DFT results

| compound | system | theory | remark | quadrupole coupling C_Q of ¹⁷O [MHz] | field-gradient asymmetry η |
|---|---|---|---|---|---|
| amorphous indium zinc oxide with an atomic In:Zn ratio of 1:2 | O atom (bonded to 1 In and 2 Zn at 1.98 to 2.07 Å), pristine structure from quench run 4 | r²SCAN | such values missed their lab check; a learned potential made the glass | 3.56 | 0.36 |
| amorphous In-Ga-Zn oxide (In:Ga:Zn = 5:1:6) | O atom (bonded to 1 In and 3 Zn; 3.49 Å from the defect) at an O vacancy holding one H (charge +1; as H on metal; the missing O was bonded to 3 In and 1 Zn; nearest metals Zn at 2.0 Å, In at 2.3 Å, In at 2.4 Å, In at 2.8 Å and In at 2.8 Å) | r²SCAN | such values missed their lab check; a learned potential made the glass | -1.54 | 0.76 |